{"formula": "monoclinic TiCl2", "sg": "C2/c", "xc": "r²SCAN+U+rVV10", "volume [Å³ per atom]": 22.8}
{"formula": "orthorhombic K2NaTlAs2", "sg": "Ibam", "xc": "HSEsol", "formation energy [eV per atom]": -0.44}
{"formula": "hexagonal Cs3NaS", "sg": "P63/mmc", "xc": "PBE", "volume [Å³ per atom]": 71.6}
{"formula": "monoclinic Ba2Cu2ThS5", "sg": "C2/m", "xc": "HSE06", "computed least direct gap [eV]": 1.83}
{"formula": "hexagonal CsLuO2", "sg": "P63/mmc", "xc": "HSE06", "computed band gap [eV]": 4.04}
{"formula": "RbBi2F7", "sg": "P-3m1", "xc": "r²SCAN", "formation energy [eV per atom]": -2.65}
{"formula": "BaSi6ON8", "sg": "Pnnm", "xc": "G0W0 from r²SCAN", "computed excess of the least direct gap over the band gap by G0W0, before the exciton [eV]": 0.12}
{"formula": "tetragonal MoMnOsGa", "sg": "I-4m2", "xc": "r²SCAN", "volume [Å³ per atom]": 14.4}
{"formula": "orthorhombic GdPt2Cd5", "sg": "Pmmn", "xc": "r²SCAN", "volume [Å³ per atom]": 21.4}
{"formula": "orthorhombic Li2MgGeO4", "sg": "Pmn21", "xc": "PBE", "volume [Å³ per atom]": 11.2}
{"formula": "rhombohedral Li4PrZnSb3", "sg": "R3m", "xc": "r²SCAN+rVV10", "remark": "4f levels left out", "computed least direct gap [eV]": 0.69}
{"formula": "monoclinic KBiO2", "sg": "C2/c", "xc": "HSE06 with spin-orbit coupling", "computed band gap [eV]": 2.83}
{"formula": "tetragonal Li2In3", "sg": "P4/m", "xc": "r²SCAN", "magnetic moment [μB per atom]": 0.00}
{"formula": "orthorhombic K4PtSe5", "sg": "Pmm2", "xc": "HSE06", "computed least direct gap [eV]": 2.15}
{"formula": "Zn2(NH2)P", "sg": "C2", "xc": "r²SCAN", "density [g/cm³]": 3.45}
{"formula": "hexagonal LaUOF5", "sg": "P-6m2", "xc": "r²SCAN", "volume [Å³ per atom]": 12.9}
{"formula": "triclinic Al(OH)3", "sg": "P1", "xc": "r²SCAN+D4", "computed least direct gap [eV]": 5.97}
{"formula": "rhombohedral La2MgPdO6", "sg": "R-3", "case": "start: r²SCAN", "xc": "GW (G0W0 from r²SCAN)", "computed band gap [eV]": 3.67}
{"formula": "tetragonal W9B4P4", "sg": "P-4m2", "xc": "r²SCAN", "shear modulus [GPa]": 141, "Young's modulus [GPa]": 364}
{"formula": "hexagonal NaSc2TaC2", "sg": "P63/mmc", "case": "no spin", "xc": "r²SCAN", "formation energy [eV per atom]": -0.55}
{"formula": "tetragonal Mo6ReMn", "sg": "I4/mmm", "xc": "a learned potential, on a structure that the potential relaxed and DFT didn't", "volume by a learned potential, on a structure that it relaxed and DFT didn't [Å³ per atom]": 15.09, "formation energy by a learned potential, on a structure that it relaxed and DFT didn't [eV per atom]": 0.069, "energy above rivals by a learned potential, on a structure that it relaxed and DFT didn't [meV per atom]": 74}
{"formula": "monoclinic KCu2O4", "sg": "C2/m", "xc": "r²SCAN+rVV10", "largest atomic moment [μB]": 0.17, "magnetisation [T]": 0.11, "size of the spin polarisation at Fermi level [%]": 100, "lead of parallel spins over the best other order [meV per magnetic atom]": 30}
{"formula": "hexagonal ZrAuAl", "sg": "P63/mmc", "xc": "r²SCAN", "volume [Å³ per atom]": 18.5}
{"formula": "hexagonal WMoSi4N8", "sg": "P-6m2", "xc": "r²SCAN+rVV10", "volume [Å³ per atom]": 10.3}